We ran r²SCAN+rVV10//rev-vdW-DF2 on *CHOH → *HCO + *H on t-MoSi₂(112) (tetragonal phase, Si-terminated) (remark: not checked against measurements; the surface itself rearranges) and found that its reaction energy relative to isolated adsorbed species, without coadsorbate interactions is -0.64 eV.
We ran optB88-vdW//r²SCAN+rVV10 on the reaction EtOH → OEt* + H* (by O-H scission, opening one of the surface's Si-O bonds; EtOH = ethanol) on amorphous SiO₂ with 4.1×10¹⁴ OH/cm² (simulation cell cross-section 1.45 nm²) (remark: not checked against measurements; one patch of a glass that a learned potential made; the slab has a lower form) and found that its energy of the adsorbed products relative to the separated reactants is -0.86 eV.